Calculated properties

## Hf₀.₅Zr₀.₅O₂ (polar orthorhombic, No. 29) doped with Sc and P on 3.12% and 3.12% of the cation sites respectively, stress-free, one quasi-random Hf15Zr15ScPO64 cell, lowest unconstrained path found for polarization reversal in 32 formula units
r2SCAN results
remark: not checked against measurements
ferroelectric switching barrier: 38.2 meV per formula unit